Simulation summary

wurtzite ZnO (P63mc), vacancy of O next to a vacancy of Zn, charge +2, spin 1, about Cs symmetry, nucleus: Zn with 4 O at 1.94 to 2.01 Å, 2.01 Å from the atom with the most spin, mean of 2 alike, the lower in isotropic coupling's size of 2 such by DD-PBE0 on HSE06 geometries (remark: the isotropic part lacks core polarization) → isotropic part of the zinc-67 hyperfine coupling -9.42 MHz, b(⁶⁷Zn) (hyperfine convention A∥ = a + 2b) -0.97 MHz
InGaZnO4 (P2/m), Sb on Ga's site, Ga and Zn ordered in rows, charge +1, spin 1/2, about Cs symmetry, nucleus: Zn with 4 O at 1.95 to 2.03 Å, 3.25 Å from the atom with the most spin, mean of 2 alike by r2SCAN on HSE06 geometries (remark: this charge is never the stable one; the isotropic part lacks core polarization) → isotropic part of the zinc-67 hyperfine coupling 6.65 MHz, b(⁶⁷Zn) (hyperfine convention A∥ = a + 2b) 0.17 MHz